Simulation summary

PBEsol+D3 run on LiSb₃O₄I₂ (Amm2) finished: effective mass of electrons = 0.29 m₀
rev-vdW-DF2 run on Hf₃TeS₂H₃Br₃ (Cm) (remark: doubtful) finished: effective mass of electrons = 0.66 m₀
r²SCAN run on Ba₂ScAsS₃O₃ (Fmm2) finished: effective mass of electrons = 0.43 m₀
TASK run on KBaHgAs (F4̄3m) finished: effective mass of electrons = 0.24 m₀
PBEsol run on Cs₂TiBr₅I (I4mm) (remark: doubtful) finished: effective mass of electrons = 1.77 m₀
r²SCAN+D3(BJ) run on ZrMo₂Se₈ (P3̄m1) finished: effective mass of electrons = 0.72 m₀
optB88-vdW run on Au₄S₄I₃Br (P1) (remark: doubtful: the gap is so narrow that the bands may be inverted) finished: effective mass of electrons = 0.58 m₀
r²SCAN run on Y₄S₂TeSeH₄ (C2/m) finished: effective mass of electrons = 0.32 m₀